Calculations on a bilayer of boron phosphide on WSSe (S-W-Se from the bottom) with its upper layer shifted 1/6 of the cell's long diagonal from AbA Ac stacking (sites lettered from the bottom, anions in capitals, strained to a common lattice, AbA Ba is at 1/3) with r²SCAN+rVV10 (remark: not checked against measurements) yield an energy relative to AbA Ba stacking of 12.93 meV per unit cell, an interlayer spacing between the facing atomic planes of 3.751 Å and an electrostatic potential step (vacuum above minus below) of 774.1 mV.